trisilylamine adsorbed on bare TiN(100), coverage 0.86 per nm², intact by rev-vdW-DF2 (remark: at best metastable, as a reacted form is lower in r2SCAN+rVV10) -> shortest Si(adsorbate)-N(surface) bond length 1.77 Å